Simulation summary

Q: What does HSE06 on r²SCAN geometries give for a Ga atom (bonded to 4 O; 3.04 Å from the defect) at interstitial H (charge -1; as H on metal; nearest metals Ga at 1.6 Å, In at 2.3 Å, Zn at 2.7 Å, Ga at 3.0 Å and Ga at 3.0 Å) in amorphous InGaZnO4 of low density (4.75 g/cm³) (remark: such values missed their lab check; a learned potential made the glass; usually not the lowest form at this charge; includes a lasting rearrangement of the glass)?
A: The quadrupole interaction constant C_Q of the ⁷¹Ga nucleus is 10.2 MHz.

Q: What does rev-vdW-DF2//r²SCAN+rVV10 give for the reaction Hf-O-H* + Hf(NMe2)4 → Hf-O-Hf(NMe2)3* + HNMe2 (next cycle's ligand exchange; following O-H* + HfCl4 → O-HfCl3* + HCl and then O-HfCl3* + H2O → O-HfCl2(OH)* + HCl and then O-HfCl2(OH)* + H2O → O-HfCl(OH)2* + HCl and then O-HfCl(OH)2* + H2O → O-Hf(OH)3* + HCl; the grafted Hf is bonded to one O and one OH of the surface) on α-cristobalite SiO$_{2}$(101) surface with a single-silanol density of 4.9 nm⁻² (1.63 nm² cell) (remark: not checked against measurements)?
A: The E$_{ads}$ before reaction (negative = bound) is -1.82 eV and the reaction energy from separated reactants to separated products, best site found is -1.51 eV.